DFT results

At the GGA-PBEsol level, a 5-atom Ir cluster on bare RuAl(110) (unreacted with the surface) (remark: the same calculation in r2SCAN+rVV10 missed its lab check; a larger cell may hold a lower, longer shape) shows an energy of the heaped or upright form less the flat-lying form of 1.01 eV.